At the r2SCAN+rVV10 level, Sc_W point defect in suspended monolayer 2H-WS$_2$ (remark: not checked against measurements) shows a neutral-state formation energy with hcp scandium and body-centred cubic tungsten as the reference phases of 0.00 eV.